## monoclinic zirconia, S_O center, charge +3, spin 1/2, on the O site with 3 Zr at a mean 2.09 Å, about C1 symmetry, nucleus: Zr with 7 O at 2.02 to 2.38 Å, 3.46 Å from the atom with the most spin
HSE06 results
remark: this charge is never the stable one; the isotropic part lacks core polarization
b(⁹¹Zr) (axial hf coupling, A∥ = a + 2b): -1.77 MHz